polar orthorhombic HfO2 (space group Pca2₁), biaxially strained (+1%) (011) film, monodomain state, direction 1 the long axis and direction 3 the polar axis, with P measured from fluorite by DFT (r2SCAN) (remark: not checked against measurements) -> elastic constant C44 96 GPa, elastic constant C55 84 GPa, elastic constant C66 130 GPa
interstitial O at the RuAl(110)/Ta-terminated WC-type TaN(0001) interface, 1 solute per 1.51 nm², 6:10 surface unit cell match, twist angle 24.7°, TaN strain 1.6% and -0.5% by RPBE (remark: the same calculation in r2SCAN missed its lab check; an idealized interface, with no sites tried inside the TaN; the conductor would break within itself first) -> Rice-Wang change in the work of separation per solute atom (negative if embrittling) (solute on the RuAl fracture surface) -0.78 eV
bare (100)-oriented silicon surface with asymmetric dimers in a primitive (2×2) pattern, Si atom (bonded to O and 3 C) of intact adsorbed SiMe3(OH), at a coverage of 0.85/nm² by PBEsol ΔSCF on r2SCAN+rVV10 geometries (remark: not checked against measurements; at best metastable, as a reacted form is lower) -> core-level Si 2p3/2 binding-energy shift (relative to Si bonded to O and 3 C in gaseous SiMe3(OH)) 0.50 eV
InGaZnO4 in the amorphous phase, O atom (bonded to 2 In and 2 Zn at 1.87 to 2.26 Å), quenched structure 8, no defects by r2SCAN with semicore states (remark: such values missed their lab check; a learned potential made the glass) -> quadrupole coupling C_Q of ¹⁷O -1.11 MHz
the gas-phase dissociative electron attachment e⁻ + SiCl3(OMe) → SiCl3⁻ + OCH3 by B2GP-PLYP-D3(BJ)//ωB97X-D3(BJ) (remark: not checked against measurements) -> thermochemical threshold energy at 0 K 2.17 eV
NaCl-type AlN with 4.17% Zn and 2.08% V substitution on the cation sublattice, cell and ions relaxed to zero stress, single Al45Zn2VN48 SQS cell by r2SCAN+rVV10 -> effective coordination number of N 5.9, mean bond length of N 2.022 Å
alpha-MoSi2 (space group I4/mmm), Ga on Si's site by DFT (r2SCAN) (remark: not checked against measurements) -> relaxation volume 2.2 Å³, slope of the formation energy with tensile biaxial strain in the (001) plane 9 meV/%, slope of the formation energy with tensile strain under uniaxial stress along [100] 3 meV/%
an interstitial O2 molecule in amorphous In-Zn oxide (In:Zn = 1:3), at a site beside a void where it rests at charge 0 as a triplet O2 molecule, with O bonded to no metal, and O bonded to Zn at 2.47 Å, Fermi level at the conduction band minimum, against O2 gas by hybrid DFT (HSE06) (remark: a learned potential made the glass; not checked against measurements, and a related check on crystals missed; without dispersion; one site in one model; includes a lasting rearrangement of the glass) -> formation energy (charge -2) 0.57 eV
gas-phase reaction between CuCl and SiF2 yielding the insertion product Cu(SiClF2) by ωB97X-D3(BJ) -> Cu-Cl distance (broken bond, in the product) 3.59 Å, Cu-Cl Mayer bond order (broken bond, in the product) 0.04, Cu-Si distance (new bond in the product) 2.24 Å, Cu-Si Mayer bond order (new bond in the product) 1.05, Si-Cl distance (new bond in the product) 2.06 Å, Si-Cl Mayer bond order (new bond in the product) 1.14
anosovite-type tantalum(V) nitride, Ni_Ta center, 8f Wyckoff site, 6 N neighbours, mean distance 2.09 Å by DD-RSH-CAM + a hydrogenic model with r2SCAN's band mass (remark: less sure for a partly filled d or f shell; this method missed its lab check) -> transition level above valence band (0/-1) 0.00 eV, transition level below conduction band (0/-1) 2.30 eV
bare TiN(100), reaction MoCp2H2 → MoH2(C5H5)* + C5H5* (MoCp2H2 = bis(cyclopentadienyl)dihydridomolybdenum) at a full inhibitor layer of bis(dimethylamino)dimethylsilane (bound by SiMe2(NMe2)2 → SiC4H12N* + C2H6N*; 1.1 per nm²), less one molecule per cell,, 1.78 nm² cell, gas at 10 Pa by transition-state theory on optB88-vdW//r2SCAN+rVV10 (remark: not checked against measurements; a spectator ligand has slipped on or left its metal; an unconfirmed saddle; its electronic state is in doubt; with estimated vibrations) -> Arrhenius activation energy of the reaction from the adsorbed state (250 °C) 1.54 eV, log10 of the rate constant of the reaction from the adsorbed state in s⁻¹ (250 °C) -1.7, log10 of the reverse rate constant in s⁻¹ (250 °C) -4.4, log10 of the reaction probability per collision (250 °C) -0.5
OH-terminated a-MoO3 (4.1 OH/nm²) as a model for molybdenum native oxide, tetrakis(dimethylamido)hafnium adsorbed on a full inhibitor layer of ethanol (bound by EtOH + OH* → C2H5O* + H2O; 3.4 per nm²), lateral cell area 1.46 nm², under 10 Pa of gas by transition-state theory on optB88-vdW//r2SCAN+rVV10 (remark: not checked against measurements; its electronic state is in doubt; one patch of a glass that a learned potential made; with estimated vibrations) -> log10 of the equilibrium fractional coverage by the intact molecule, ignoring reactions (250 °C) -0.1
As-doped 4H-SiC (P6₃mc, 1.3×10²¹ cm⁻³, 2.78% of C sites substituted), periodic supercell, dopant charge state q = 0, h site next to 4 Si, undoped r2SCAN cell parameters, site point group 3m, SOC not included by HSE06 on r2SCAN geometries (remark: this method missed its lab check; another form is close in energy, and other methods may prefer it) -> Fermi level above the valence band edge 3.195 eV, optical effective mass of the electrons 0.429 m_e, unscreened plasma energy 2.08 eV
SiO adsorbed on the Ru(10-11) surface by r2SCAN+rVV10//rev-vdW-DF2 (remark: the same calculation in rev-vdW-DF2 missed its lab check) -> adsorption energy (negative if bound) -4.05 eV, formation energy (against H2O(g), SiH4(g) and H2(g)) -2.29 eV
electron-attachment-induced cleavage of vapor-phase CrF2 into neutral CrF and the atomic fluorine anion by B2GP-PLYP-D3(BJ)//ωB97X-D3(BJ) (remark: not checked against measurements) -> thermochemical threshold energy at 0 K 1.84 eV
indium gallium oxide (amorphous, 1 In per 1 Ga), O atom (bonded to 2 In and 1 Ga; 2.91 Å from the defect) at an O vacancy (charge +2; the missing O was bonded to 3 In and 1 Ga; nearest metals Ga at 2.0 Å, In at 2.3 Å, In at 2.5 Å, In at 2.7 Å and In at 3.3 Å) by LAK on r2SCAN geometries (remark: such values missed their lab check; a learned potential made the glass) -> quadrupole coupling C_Q of ¹⁷O 4.82 MHz
the reaction MoOCl4* → MoOCl3* + Cl* on Mo(110) precovered with 3.6 C2H5 per nm², 1.12 nm² cell by harmonic transition-state theory on rev-vdW-DF2 (remark: this method missed its lab check on clean surfaces' barriers; the layer rearranges into a higher form than its reference, and a lower one may exist; an adsorbed state may be short-lived; it may split as it lands; may be too fast, as any rise to the separated fragments isn't counted) -> log10 of the forward rate constant in s⁻¹ (200 °C) 11.3, log10 of the forward rate constant in s⁻¹ (300 °C) 11.6, log10 of the forward rate constant in s⁻¹ (400 °C) 11.7
Gd-doped wurtzite GaN with Gd on 8.33% of cation sites, (0001) thin film, in-plane biaxial strain +1%, one Ga44Gd4N48 quasirandom supercell, homogeneous ferroelectric switching along the path through the planar h-BN-like configuration by DFT (PBEsol) -> spontaneous polarization (half the charge switched along c) 122.8 μC/cm²
β-Si3N4(0001) with F and NH coverages of 6.0 and 6.0 nm⁻², etch step (*N)2(*NH)SiF + HF(g) → (*N)2SiF2···*NH2 (HF adding across the Si-N back bond (to *NH)), 1.50 nm² supercell by transition-state theory on rev-vdW-DF2//r2SCAN+rVV10 (remark: r2SCAN+rVV10 missed its lab check on barriers) -> log10 of the rate of crossing the barrier in s⁻¹ (from the gas at 1 Torr, per free site, 25 °C) -12.7, log10 of the rate of crossing the barrier in s⁻¹ (from the gas at 1 Torr, per free site, 250 °C) -6.3, log10 of the rate of crossing the barrier in s⁻¹ (from the gas at 1 Torr, per free site, 600 °C) -2.9, log10 of the rate constant of crossing the barrier in s⁻¹ (from the adsorbed state, 25 °C) -6.2
wurtzite AlN with Mg on 16.7% of the cation sites and Hf on 16.7% of the cation sites, (0001) film at 0% biaxial strain, one quasi-random Al32Mg8Hf8N48 cell by DFT (PBEsol) (remark: not checked against measurements) -> lattice constant a 3.244 Å, lattice constant c 5.033 Å
amorphous SiO2 surface with 4.1 OH groups per nm², band of the N-C stretch of CH2 bonded to C and N (mixed with the N-C stretch of CH3 bonded to N; skeletal bend at Hf bonded to two N and two O; 2 modes per cell) at the reacting site after the step O-H* + O-Hf(NEtMe)3* → (O)2Hf(NEtMe)2* + HNEtMe (earlier: Hf(NEtMe)4 binds at O-H and loses NEtMe as HNEtMe), 1.5 nm² supercell by r2SCAN+rVV10 (remark: one small patch, and a learned potential made the glass; the product may have lower forms) -> mean length of the stretching bonds 1.457 Å, Cartesian force constant between the bond's two atoms (along the bond) 18.7 eV/Å², share of the named motion in the band 23 %
HfO2 + 18.8 at.% Dy (cation basis), orthorhombic Pbca, antipolar, with 4.69% of O sites empty to balance the dopant charge, cell and ions relaxed to zero stress, single Hf26Dy6O61 SQS cell by DFT (r2SCAN) (remark: not checked against measurements; the polar phase is strongly distorted; a more distorted form of the stress-free antipolar phase is lower) -> energy relative to the polar Pca21 phase 2.7 meV per formula unit
V_O with 2 added F near the a-Al2O3/a-In3GaZn2O8 interface, 5.2 Å deep in a-Al2O3, measured from interface 1 by hybrid DFT (HSE06) (remark: one site in one model) -> net spin moment (charge state 0) 0.00 μB
diamond-cubic Ge (space group Fd-3m), Sb on Ge's site next to a vacancy of Ge, net spin 2 μB at charge -1 and 1 μB at charge -2 by HISS (remark: the spin is unsure; this method missed its lab check) -> transition level above valence band (-1/-2) 0.60 eV, transition level below conduction band (-1/-2) 0.46 eV
one Ne atom on free-standing monolayer 1H-WS2 with two S vacancies, one in each face and as close as they can be by HSE06-D3(BJ) on r2SCAN+rVV10 geometries (remark: r2SCAN+rVV10 missed its lab check on the few such cases measured; bonds of the sheet break open; new bonds form within the sheet; partly strain, at r2SCAN+rVV10's lattice constant) -> energy relative to the free gas (at the transition state for passing through) 6.61 eV, barrier to pass through the sheet from its physisorption well 6.66 eV
hydroxylated m-ZrO2(-111) at a bridging OH coverage of 4.5 nm⁻², C atom (in C2F3O2; bonded to 3 F and C) of reacted CF3COOH (split into C2F3O2 (on Zr) and H (on O)), at a coverage of 0.75/nm² by r2SCAN+rVV10 (remark: other products may be lower) -> shortest bond length C-F 1.32 Å, longest bond length C-F 1.38 Å, bond length C-C 1.55 Å, height above the adsorbate-free surface's top heavy atom 1.8 Å
an O vacancy in a stack of monoclinic HfO2(010) between Mo(110) electrodes with 5.6 more O per nm², 9.9 Å from the electrode's outer plane at interface 2, in the monoclinic HfO2, at a site bonded to 3 Hf, 9.4×10¹³ per cm² by DFT (r2SCAN) (remark: one site in one model; not checked against measurements) -> formation energy at the electrode's Fermi level (against O2 molecules) 6.86 eV, scavenging energy to move this site's O into the electrode (negative if favourable) (between the electrode's inner atoms) 6.01 eV, energy to move this site's O to the nearer interface (negative if favourable) 2.87 eV
aqueous conversion of [Zn(C7H5O2)(H2O)5]⁺ (octahedral, singlet, ligand bound by 1 carboxyl O) to [Zn(C7H5O2)(H2O)4]⁺ (octahedral, singlet, ligand bound by 2 carboxyl O), balanced by liquid water; ligand, in any protonation state: benzoate by LC-ωPBE-D3(BJ)/SMD//B3LYP-D4 with no outer waters (remark: not checked against measurements) -> standard Gibbs energy change at 25 °C -3.8 kJ/mol
amorphous In-Ga-Zn oxide (In:Ga:Zn = 1:3:2), O atom (neighbours Ga at 1.88 Å (which has 5 O), In at 2.10 Å (5 O), In at 2.18 Å (6 O)), defect-free, quenched sample 3 by DFT (r2SCAN) (remark: not checked against measurements; a learned potential made the glass) -> initial-state O 1s binding-energy shift (relative to its element's mean in the defect-free film) -0.02 eV
tetragonal (P42/nmc) ZrO2 with Ge on 12.5% of the cation sites, the dopants occupying adjacent cation planes in turn, normal to the b axis of the polar phase, unstrained Zr28Ge4O64 supercell by HSE06 on r2SCAN+rVV10 geometries (remark: not checked against measurements) -> calculated band gap (counting any defect levels) 5.64 eV
amorphous In-Ga-Zn oxide (In:Ga:Zn = 2:1:1), O atom (bonded to 2 Ga and 1 Zn; to 1 In, 2 Ga and 1 Zn without the defect; 2.69 Å from the defect) at an O vacancy (charge +2; the missing O was bonded to 2 Ga and 1 Zn; nearest metals Zn at 2.0 Å, Ga at 2.2 Å, Ga at 2.3 Å, Ga at 2.5 Å and Ga at 3.3 Å) by DFT (r2SCAN) (remark: such values missed their lab check; a learned potential made the glass) -> quadrupole coupling C_Q of ¹⁷O -3.53 MHz, field-gradient asymmetry η 0.68
RuI⁺ + O + 2e⁻ channel in electron ionization of gaseous RuOI by B2GP-PLYP-D3(BJ)//ωB97X-D3(BJ) (remark: not checked against measurements; a ground state's spin is unsure) -> thermochemical threshold energy at 0 K 12.70 eV